DFT results

Within r²SCAN, a neutral Zn monovacancy (V(Zn)) in CsCl-type ErZn (Zn-rich) is found to have a formation energy before geometry optimization of 1.50 eV.
Within r²SCAN, a neutral Sc monovacancy (V(Sc)) in ZnSc4N2S (#187) (site 2g at 0 0 0.36, Sc-rich) is found to have a formation energy before geometry optimization of 4.38 eV and a change in total magnetic moment of 0.0 μB.
Within r²SCAN, a neutral Si vacancy in YPd2Si2 (I4/mmm) (Si-rich) is found to have a formation energy before geometry optimization of 2.38 eV and a change in total magnetic moment of 0.0 μB.
A neutral S monovacancy (V(S)) in Mg2HgS3 (#43) (site 16b at 0.01 0.08 0.88, S-rich) was studied in r²SCAN, where its formation energy before geometry optimization equals 3.60 eV and its change in total magnetic moment equals 0.0 μB.